Simulation summary

BCr$_2$Pt$_6$(1 1 1) slab (Fm$\bar{3}$m), 4.6 Å thick film by r²SCAN -> workfunction 5.41 eV